Sr<sub>2</sub>IrO<sub>4</sub>(001) slab (I4/mmm), outermost layer O, subsurface Sr by r²SCAN → atom-projected moment m of the Ir atoms closest to the surface 0.41 μ_B